{"compound": "triclinic As2Cu3K3S6", "space_group": "P-1", "method": "HSE06", "calculated energy band gap [eV]": 2.6}
{"compound": "TiGe3O8", "space_group": "C2", "method": "HSE06", "calculated energy band gap [eV]": 5.9}
{"compound": "orthorhombic AgBaLuSe3", "space_group": "Cmcm", "method": "r²SCAN", "calculated energy band gap [eV]": 1.6}
{"compound": "pyrite-type CdS2", "space_group": "Pa-3", "method": "HSEsol", "calculated energy band gap [eV]": 2.1}